Calculated properties

Compound & Space group & System & Theory & Result \\
\hline
Li2Ga2SiS6 & Cc, No. 9 & lattice parameters set to Li2In2SiS6 values & HSE06 & computed Eg^dir 3.553 eV; arithmetic mean of the Voigt and Reuss shear moduli 19.32 GPa; Young's modulus (Voigt–Reuss–Hill average) 45.20 GPa; νH 0.170; vL (polycrystal) 4.399 km/s; polycrystalline transverse sound velocity 2.774 km/s \\
ordered FeS0.5Te0.125Se0.375 & I4mm, No. 107 & - & r²SCAN+D3(BJ) & a-axis lattice constant 7.242 Å; unit-cell edge length c 10.61 Å; theoretical density 5.605 g cm⁻³; average nearest-neighbour interatomic distance 2.181 Å; minimum first-shell distance around Fe 2.130 Å; largest Fe–ligand distance in the first coordination shell 2.593 Å \\